When the recoil ejection of SiCl from the surface of (100) silicon substrate, originally bare with buckled dimers in a p(2×2) pattern, that has taken up 5.1 × 10¹⁴ Cl atoms cm⁻² (COM kick to SiCl along the outward normal, E$_{recoil}$ = 9.406 eV, 3 Si-Si bonds to slab, group's Si at depth 1.94 Å from topmost atom, A$_{cell}$ = 1.18 nm², T = 0 K, one run) is calculated with r2SCAN molecular dynamics, the magnetisation integrated within the SiCl group's atomic spheres at t = 9.77 fs is 0.00 μ_B, the magnetisation integrated within the SiCl group's atomic spheres at t = 20.33 fs is 0.00 μ_B, the magnetisation integrated within the SiCl group's atomic spheres at t = 34.08 fs is 0.00 μ_B, the magnetisation integrated within the SiCl group's atomic spheres at t = 48.19 fs is 0.00 μ_B, the magnetisation integrated within the SiCl group's atomic spheres at t = 69.14 fs is 0.02 μ_B and the magnetisation integrated within the SiCl group's atomic spheres at t = 91.56 fs is 0.07 μ_B.